Computed values

Crystal & Symmetry & Method & Calculated absorption onset energy minus bandgap [eV] & Threshold energy for direct absorption of 10 per micrometer [eV] & Direct contribution to the absorption coefficient at 589 nm [per μm] & Ideal solar cell efficiency for a 0.5 μm thick absorber with direct absorption only [%] \\
\hline
tetragonal Rb₃AgI₂ & I4/mmm & r2SCAN+rVV10 shifted to the HSE06 gap & 0.06 & 2.27 & 0.00 & 17.1 \\